harmonic transition-state theory on RPBE//rev-vdW-DF2 predicts that the reaction Al(N(CH3)2)2(Me-amd)* → Al(N(CH3)2)2* + Me-amd* on Al/Ru-terminated RuAl(110) (Me-amd: N,N'-dimethylacetamidinate) has a log10 of the backward rate constant in s⁻¹ (300 °C, per site at unit coverages) of 7.6 and a log10 of the reaction probability per collision from the gas (300 °C) of -11.2.

r2SCAN molecular dynamics predicts that the silicon recoil atom in SiO2 (180-atom α-quartz-type supercell at 0 K, primary knock-on atom with 4 bonded O neighbors, impulse tilted approx. 3° from [10-10] and 50° from the direction toward one of them, O atom at forward distance 4.0 Å and perpendicular distance 1.0 Å) has a greatest kinetic energy of any other atom (after a recoil of 11.9 eV) of 1.3 eV, a greatest kinetic energy of any other atom (after a recoil of 14.3 eV) of 2.8 eV, a greatest kinetic energy of any other atom (after a recoil of 17.2 eV) of 2.1 eV, a greatest kinetic energy of any other atom (after a recoil of 20.6 eV) of 2.5 eV, a greatest kinetic energy of any other atom (after a recoil of 24.8 eV) of 2.8 eV and a greatest kinetic energy of any other atom (after a recoil of 29.7 eV) of 2.2 eV.

binary-encounter-Bethe (BEB) theory on G0W0 levels//ωB97X-D3(BJ) predicts that gaseous Nb(O)H (name: hydridooxoniobium) (remark: not checked against measurements) has a total electron-impact ionization cross section at 50 eV of 7.76 Å², a total electron-impact ionization cross section at 70 eV of 8.01 Å², a total electron-impact ionization cross section at 100 eV of 7.72 Å², a total electron-impact ionization cross section at 200 eV of 6.14 Å², a total electron-impact ionization cross section at 500 eV of 3.63 Å² and a total electron-impact ionization cross section at 1000 eV of 2.21 Å².

r2SCAN predicts that an extra Ag atom in amorphous InGaZnO4 (charge +1, mean over cells) (remark: a learned potential made the glass) has a Bader charge of Ag (at the transition state of migration) of 0.59 e, a net spin moment (at the transition state of migration) of 0.0 μB, a distance from Ag to its nearest atom (at the transition state of migration) of 2.19 Å and a strain energy of the glass (at the transition state of migration) of 2.17 eV.

r2SCAN ΔSCF on r2SCAN+rVV10 geometries predicts that a surface Al atom (bonded to 3 N, and to O of the adsorbate; 1.7 Å below the adsorbate-free surface's top heavy atom) beside intact adsorbed MeOH on AlN(0001) slab with three F adatoms per four first-layer Al atoms (surface coverage 1.00 nm⁻²) (remark: its lab check passed, but had no case like this; the slab has an unscreened polarization field; the slab's own field lowers the top's lines by roughly 0.55 eV against the substrate's; its calibration, in a metal, may not carry over; a bond of the surface opens) has a core-level Al 2p3/2 binding energy (from the vacuum level of the adsorbate-free surface, calibrated to one measured line) of 80.38 eV.

HSE06 predicts that Al on In's site next to N on O's site in bixbyite In2O3 (space group Ia-3) (charge +2, spin 1/2, on the In site with 6 O at a mean 2.19 Å, about C1 symmetry, nucleus: O with 1 Al at 1.96 Å and 3 In at 2.17 to 2.22 Å, 2.82 Å from the atom with the most spin) has a net p spin on the atom (in its PAW sphere) of 0.017 electrons.

HSE06 predicts that N interstitial near the amorphous Al2O3/amorphous InGaZn4O7 interface (1.7 Å past interface 1 into the amorphous InGaZn4O7, for q = +3 bound to 1 Al + 2 O, for q = -1 bound to 1 O + 3 Zn) (remark: one site in one model; its depth differs with its charge) has a net spin moment (charge state +2) of 1 μB, a length of the N atom's shortest bond, to O (charge state +2) of 1.301 Å, an intrinsic atomic orbital (IAO) charge of the N atom (charge state +2) of 0.13 e and a largest Hirshfeld spin of one atom, on N (charge state +2) of 0.52 μB.

DD-PBE0 on HSE06 geometries predicts that a zinc–gallium defect pair (Zn_Sn–Ga_Sn) in rutile SnO2 (charge -2, spin 1/2, about Cs symmetry, nucleus: Sn with 6 O at 2.05 to 2.09 Å, 3.63 Å from the atom with the most spin) (remark: the isotropic part lacks core polarization) has an isotropic ¹¹⁹Sn hyperfine coupling a of 12.4 MHz and an axial ¹¹⁹Sn hyperfine coupling b (A∥ = a + 2b) of -0.47 MHz.